a single Pt adatom on monolayer MoTe2, unreacted with the surface by PBEsol (remark: the same calculation in r2SCAN+rVV10 missed its lab check; the program warned about an electronic state) => binding energy relative to the free atom (positive = bound) 4.00 eV
a single Ru adatom on Si(111), with one H on each top Si atom, including any reaction with the surface by r2SCAN+rVV10 (remark: this method missed its lab check; an atom lies within the surface; it reacts with the surface, and a lower structure may well be missing) => binding energy relative to the free atom (positive = bound) 4.87 eV